r2SCAN+rVV10 gives the reaction O-H* + WF6 → O-WF5* + HF on OH-terminated amorphous HfO₂ (6.7 OH nm⁻²) (1.19 nm² of surface per supercell) (remark: one patch of a glass that a learned potential made) a final-state (FS) bond length of the new W–O bond of 1.77 Å.

r2SCAN+rVV10 gives the reaction O-H* + WF6 → O-WF5* + HF on OH-terminated amorphous SiO₂ (4.1 OH nm⁻²) (1.45 nm² of surface per supercell) (remark: one patch of a glass that a learned potential made; the slab has a lower form) a final-state (FS) bond length of the new W–O bond of 1.87 Å.

r2SCAN+rVV10 predicts that the reaction O-H* + WF6 → O-WF5* + HF on model Ru native oxide: disordered RuO₂ overlayer on Ru(0001), 3.8 OH per nm² (1.57 nm² of surface per supercell) (remark: one patch of a glass that a learned potential made; other bonds change too) has a final-state (FS) bond length of the new W–O bond of 1.82 Å.